Computed values

## hydroxylated m-HfO2(-111) (2.3 terminal OH/nm², 2.3 bridging OH/nm²), reaction O-[C3H9Si]* + HfCl4 → O-HfCl3* + [C3H9Si]Cl at a full inhibitor layer of (dimethylamino)trimethylsilane (bound by SiMe3(NMe2) + H* → SiC3H9* + C2H7N; 3.1 per nm²), 1.31 nm² cell
HSE06-D3(BJ)//r²SCAN+rVV10 results
remark: not checked against measurements; a higher saddle may lie on the way
E_TS − E(separated reactants): 1.81 eV
ΔE‡ (from the adsorbed state): 2.26 eV